DFT results

Measurements on Pb (fcc, Fm-3m) find a mean surface energy of 0.56 J/m². With MEAM (force field), we obtain for the (0001) surface plane of hcp Pb (11.7 Å thick layer) a surface energy σ of 0.35 J/m^2.

Calculations on the (111) surface plane of L12 Zn$_{3}$Nb (4.5 Å thick layer) with PET-OMat-S (machine-learned potential) yield a surface energy σ of 1.43 J/m^2.